Calculated properties

wurtzite aluminium nitride, Ge-Si pair (Ge_{Al}–Si_{Al}), charge -1, spin 1/2, about Cs symmetry, nucleus: Si with 4 N at 1.68 to 1.81 Å, part of the defect, 3.47 Å from the atom with the most spin / DD-PBE0 on HSE06 geometries (remark: this charge is never the stable one) / Voronoi atomic spin population ρ: 0.009 electrons
monoclinic ZrO2 [P21/c], Al on Zr's site next to a vacancy of O, charge 0, spin 1/2, on the O site with 3 Zr at a mean 2.09 Å, about C1 symmetry, nucleus: Zr with 7 O at 2.07 to 2.29 Å, 3.4 Å from the atom with the most spin / DFT-HSE06 / Voronoi atomic spin population ρ: 0.008 electrons / s-orbital spin population in the atom's PAW sphere: 0.002 electrons / d-orbital spin population in the atom's PAW sphere: 0.006 electrons
4H-carborundum [No. 186], Si-Si pair (Si_{C}–Si_{C}), 4H polytype, charge +1, spin 1/2, on the hexagonal site of C and the hexagonal site of C, about Cs symmetry, nucleus: Si with 4 Si at 2.17 to 2.22 Å, part of the defect and with the most spin, mean of 2 alike / r²SCAN on HSE06 geometries / Voronoi atomic spin population ρ: 0.164 electrons
beta-Si3N4 [P63/m], Si on N's site next to Ti on Si's site, charge +3, spin 1, on the N site with 3 Si at a mean 1.74 Å, about Cs symmetry, nucleus: Ti with 6 N at 2.47 to 2.61 Å and 3 Si at 2.71 to 2.80 Å, part of the defect and with the most spin / DD-PBE0 on HSE06 geometries / Voronoi atomic spin population ρ: 1.729 electrons
baddeleyite-type hafnium(IV) oxide, Ba-Nb pair (Ba_{Hf}–Nb_{Hf}), charge 0, spin 1/2, about C1 symmetry, nucleus: Hf with 7 O at 2.03 to 2.22 Å, 2.17 Å from the atom with the most spin / r²SCAN on HSE06 geometries (remark: this charge is never the stable one) / Voronoi atomic spin population ρ: -0.007 electrons
ordered Hf0.5Zr0.5O2 [No. 7], Al-Y pair (Al_{Hf}–Y_{Hf}), polar orthorhombic phase, Hf and Zr in alternate (001) planes, charge -1, spin 1/2, about C1 symmetry, nucleus: Hf with 7 O at 2.06 to 2.22 Å, 3.63 Å from the atom with the most spin / DD-PBE0 on HSE06 geometries (remark: this charge is never the stable one) / Voronoi atomic spin population ρ: -0.001 electrons
diamond-cubic germanium, Co substitutional (Co_{Ge}), at the measured lattice, charge 0, spin 1/2, about C3v symmetry, nucleus: Ge with 4 Ge at 2.45 Å, 6.18 Å from the atom with the most spin, mean of 3 alike / DFT-HSE06 (remark: may be spin-contaminated) / Voronoi atomic spin population ρ: -0.008 electrons / s-orbital spin population in the atom's PAW sphere: 0.002 electrons / p-projected spin magnetization within the atom's PAW sphere: -0.008 electrons
ZB indium monophosphide, O-vacancy pair (O_{P}–V_{In}), charge -1, spin 1/2, about Cs symmetry, nucleus: P with 3 In at 2.55 Å, with the most spin / DFT-HSE06 / Voronoi atomic spin population ρ: 0.754 electrons / s-orbital spin population in the atom's PAW sphere: 0.021 electrons / p-projected spin magnetization within the atom's PAW sphere: 0.372 electrons / d-orbital spin population in the atom's PAW sphere: -0.001 electrons
α-quartz SiO2 [P3221], N on O's site next to S on O's site, charge 0, spin 1/2, about C1 symmetry, nucleus: Si with 2 O at 1.61 to 1.62 Å, 1 N at 1.68 Å and 1 S at 2.09 Å, 1.68 Å from the atom with the most spin / PBEsol on HSE06 geometries / Voronoi atomic spin population ρ: 0.000 electrons
zircon-type ZrSiO4, F-Y pair (F_{O}–Y_{Zr}), charge +1, spin 1/2, about C1 symmetry, nucleus: Y with 7 O at 2.15 to 2.62 Å and 1 F at 2.34 Å, part of the defect, 2.62 Å from the atom with the most spin / r²SCAN on HSE06 geometries / Voronoi atomic spin population ρ: 0.001 electrons
hexagonal lanthanum sesquioxide, Hf-vacancy pair (Hf_{La}–V_{O}), charge 0, spin 1/2, on the O site with 4 La at a mean 2.39 Å, about Cs symmetry, nucleus: La with 7 O at 2.36 to 2.70 Å, 3.76 Å from the atom with the most spin / DD-PBE0 on HSE06 geometries (remark: this charge is never the stable one) / Voronoi atomic spin population ρ: 0.018 electrons
diamond cubic elemental silicon, Bi-Si pair (Bi_{Si}–Si_{i}), charge 0, spin 1/2, about Cs symmetry, nucleus: Si with 4 Si at 2.35 to 2.43 Å, 3.24 Å from the atom with the most spin, mean of 2 alike / DFT-HSE06 / Voronoi atomic spin population ρ: 0.027 electrons / s-orbital spin population in the atom's PAW sphere: 0.008 electrons / p-projected spin magnetization within the atom's PAW sphere: 0.005 electrons / d-orbital spin population in the atom's PAW sphere: 0.001 electrons
corundum (aluminum(III) oxide), Hf-Y pair (Hf_{Al}–Y_{Al}), charge 0, spin 1/2, about C3 symmetry, nucleus: Y with 6 O at 2.09 to 2.28 Å, part of the defect, 2.82 Å from the atom with the most spin / PBEsol on HSE06 geometries / Voronoi atomic spin population ρ: 0.183 electrons
B1 magnesium monoxide, Ga-N pair (Ga_{Mg}–N_{O}), charge +1, spin 1/2, about C2v symmetry, nucleus: Mg with 5 O at 2.04 to 2.13 Å and 1 N at 2.17 Å, 2.17 Å from the atom with the most spin, mean of 4 alike / r²SCAN on HSE06 geometries / Voronoi atomic spin population ρ: 0.013 electrons
sinoite (disilicon dinitride oxide), Mn-for-Si substitution (Mn_{Si}), charge -2, spin 5/2, about C1 symmetry, nucleus: Si with 3 N at 1.64 to 1.75 Å and 1 O at 1.65 Å, 3.01 Å from the atom with the most spin, mean of 2 alike / DFT-HSE06 / Voronoi atomic spin population ρ: 0.013 electrons / s-orbital spin population in the atom's PAW sphere: 0.002 electrons / p-projected spin magnetization within the atom's PAW sphere: 0.004 electrons / d-orbital spin population in the atom's PAW sphere: 0.004 electrons
wurtzite gallium mononitride [No. 186], Fe-N pair (Fe_{Ga}–N_{i}), charge +2, spin 2, about C1 symmetry, nucleus: Fe with 5 N at 1.93 to 2.04 Å, part of the defect and with the most spin / DD-PBE0 on HSE06 geometries (remark: may be spin-contaminated) / Voronoi atomic spin population ρ: 3.679 electrons
zincblende gallium monoarsenide, B-vacancy pair (B_{Ga}–V_{Ga}), charge 0, spin 3/2, about Cs symmetry, nucleus: As with 4 Ga at 2.45 to 2.47 Å, 8.35 Å from the atom with the most spin / PBEsol on HSE06 geometries (remark: the ground state is unsure; not a gapped ground state in this method) / Voronoi atomic spin population ρ: 0.042 electrons
hafnon (hafnium(IV) silicate), F-N pair (F_{O}–N_{O}), charge -1, spin 1/2, about Cs symmetry, nucleus: F with 2 Hf at 2.04 to 2.29 Å, part of the defect, 2.57 Å from the atom with the most spin / PBEsol on HSE06 geometries (remark: this charge is never the stable one) / Voronoi atomic spin population ρ: 0.000 electrons
bixbyite yttrium sesquioxide, F-F pair (F_{O}–F_{O}), charge +1, spin 1/2, about C1 symmetry, nucleus: F with 4 Y at 2.28 to 2.49 Å, part of the defect, 2.32 Å from the atom with the most spin / r²SCAN on HSE06 geometries (remark: this charge is never the stable one) / Voronoi atomic spin population ρ: 0.091 electrons
diamond (carbon), Al-B pair (Al_{C}–B_{C}), charge +1, spin 1/2, about Cs symmetry, nucleus: Al with 3 C at 1.80 to 1.84 Å and 1 B at 1.92 Å, part of the defect, 1.84 Å from the atom with the most spin / DFT-HSE06 (remark: probably depends on the cell's size) / Voronoi atomic spin population ρ: 0.048 electrons / s-orbital spin population in the atom's PAW sphere: -0.006 electrons / p-projected spin magnetization within the atom's PAW sphere: 0.046 electrons / d-orbital spin population in the atom's PAW sphere: 0.022 electrons
zinc-blende GaP [F-43m], vacancy of P next to interstitial H, charge +1, spin 1/2, about Cs symmetry, nucleus: Ga with 3 P at 2.31 to 2.32 Å, 4.03 Å from the atom with the most spin, mean of 2 alike / DFT-HSE06 (remark: this charge is never the stable one) / Voronoi atomic spin population ρ: 0.071 electrons / s-orbital spin population in the atom's PAW sphere: 0.004 electrons / p-projected spin magnetization within the atom's PAW sphere: 0.036 electrons / d-orbital spin population in the atom's PAW sphere: 0.002 electrons